Simulation summary

Ca₆La₆O₂₇B₈ (No. 189); r2SCAN; net magnetic moment 0.0 μB per atom
GeSb₂I₂ (No. 166); r2SCAN+rVV10; net magnetic moment 0.0 μB per atom